DFT results

Calculations on Sc2Ni3Ga9 [C2/c] with r2SCAN yield a N_3d(EF) of Sc in states/(eV·Sc atom) of 1.15, a N_3d(EF) of Ni in states/(eV·Ni atom) of 0.66, a N_4s(EF) of Ga in states/(eV·Ga atom) of 0.089 and a N_4p(EF) of Ga in states/(eV·Ga atom) of 0.20.